Crystal; System; Theory; Remark; Result
single gas-phase pair of neutral Li and Ne atoms; ΔE = E_pair − ΣE_atom, lowest electronic state identified; scalar-relativistic r2SCAN; not checked against measurements; "interaction energy (0.6 Å apart) 71.49 eV; interaction energy (0.7 Å apart) 44.00 eV; interaction energy (0.8 Å apart) 26.52 eV; interaction energy (0.9 Å apart) 15.89 eV; interaction energy (1 Å apart) 9.519 eV; interaction energy (1.1 Å apart) 5.714 eV"
single gas-phase pair of neutral Sr and Sb atoms; ΔE = E_pair − ΣE_atom, lowest electronic state identified; scalar-relativistic LDA; not checked against measurements; "interaction energy (2.2 Å apart) 1.117 eV; interaction energy (2.4 Å apart) -0.428 eV; interaction energy (2.6 Å apart) -1.334 eV; interaction energy (2.8 Å apart) -1.708 eV"
isolated neutral Li–Li atom pair; ΔE = E_pair − ΣE_atom, lowest electronic state identified; scalar-relativistic MP2; "not checked against measurements; less sure, as one determinant describes the pair poorly"; interaction energy (1.3 Å apart) 3.220 eV
an isolated pair of neutral He and Sn atoms; lowest electronic state found, relative to the separate atoms; scalar-relativistic PBE0; not checked against measurements; "interaction energy (0.8 Å apart) 55.71 eV; interaction energy (0.9 Å apart) 35.60 eV; interaction energy (1 Å apart) 22.80 eV; interaction energy (1.1 Å apart) 14.69 eV; interaction energy (1.2 Å apart) 9.549 eV; interaction energy (1.3 Å apart) 6.270 eV"
an isolated pair of neutral Ga and Ba atoms; lowest electronic state found, relative to the separate atoms; scalar-relativistic MP2; not checked against measurements; interaction energy (2.6 Å apart) -0.012 eV
single gas-phase pair of neutral Mg and Zr atoms; ΔE = E_pair − ΣE_atom, lowest electronic state identified; scalar-relativistic MP2; not checked against measurements; "interaction energy (0.6 Å apart) 550.0 eV; interaction energy (0.7 Å apart) 325.4 eV; interaction energy (0.8 Å apart) 207.3 eV; interaction energy (0.9 Å apart) 140.2 eV; interaction energy (1 Å apart) 97.86 eV; interaction energy (1.1 Å apart) 67.32 eV"
single gas-phase pair of neutral H and Rb atoms; ΔE = E_pair − ΣE_atom, lowest electronic state identified; scalar-relativistic CCSD(T); "not checked against measurements; less sure, as one determinant describes the pair poorly"; interaction energy (0.7 Å apart) 39.37 eV
single gas-phase pair of neutral Fe and Br atoms; ΔE = E_pair − ΣE_atom, lowest electronic state identified; scalar-relativistic MP2; not checked against measurements; "interaction energy (0.9 Å apart) 172.2 eV; interaction energy (1 Å apart) 103.2 eV; interaction energy (1.1 Å apart) 64.61 eV; interaction energy (1.2 Å apart) 40.22 eV; interaction energy (1.3 Å apart) 24.59 eV; interaction energy (1.4 Å apart) 14.37 eV"
an isolated pair of neutral V and Se atoms; lowest electronic state found, relative to the separate atoms; scalar-relativistic MP2; not checked against measurements; "interaction energy (0.9 Å apart) 173.7 eV; interaction energy (1 Å apart) 109.0 eV; interaction energy (1.1 Å apart) 68.94 eV; interaction energy (1.3 Å apart) 27.14 eV; interaction energy (1.4 Å apart) 15.70 eV; interaction energy (1.5 Å apart) 8.626 eV"
an isolated pair of neutral Cd and Sn atoms; lowest electronic state found, relative to the separate atoms; scalar-relativistic CCSD(T); not checked against measurements; interaction energy (2.6 Å apart) -0.390 eV
single gas-phase pair of neutral Sr and Sn atoms; ΔE = E_pair − ΣE_atom, lowest electronic state identified; scalar-relativistic PBE0; not checked against measurements; "interaction energy (0.3 Å apart) 11152.1 eV; interaction energy (0.35 Å apart) 7646.0 eV; interaction energy (0.4 Å apart) 5318.1 eV; interaction energy (0.45 Å apart) 3766.5 eV; interaction energy (0.5 Å apart) 2759.2 eV; interaction energy (0.6 Å apart) 1593.4 eV"
an isolated pair of neutral As atoms; lowest electronic state found, relative to the separate atoms; scalar-relativistic Hartree-Fock; not checked against measurements; "interaction energy (1.2 Å apart) 49.73 eV; interaction energy (1.3 Å apart) 31.95 eV; interaction energy (1.4 Å apart) 19.97 eV; interaction energy (1.5 Å apart) 11.90 eV; interaction energy (1.6 Å apart) 6.579 eV; interaction energy (1.8 Å apart) 1.134 eV"